Computed values

## asymmetric 61.9° grain boundary (1 -5 5)/(-7 -1 1) (Σ17) in L12 Ni3Si
LAK + Landauer transport results
remark: the same calculation in r2SCAN missed its lab check on pure metals' clean boundaries; a form of nearly equal energy has another resistance
Sharvin-corrected specific resistance: 10.2 fΩ m²
mean probability of electron backscattering into the (1 $\bar{5}$ 5) grain for incidence from that grain: 78.3 %
mean probability of electron backscattering into the ($\bar{7}$ $\bar{1}$ 1) grain for incidence from that grain: 76.6 %
Landauer conductance per unit area: 0.07585 ×10¹⁵ S/m²

## cyclo[C(CH$_2$CH$_3$)(O)CCHCHCHCH]_ads → cyclo[C(CH$_2$CH$_3$)(O)CCCHCHCH]_ads + H_ads at the molybdenum (321) surface
optB88-vdW//rev-vdW-DF2 results
remark: not checked against measurements
reaction energy for separately adsorbed reactants and products: -0.69 eV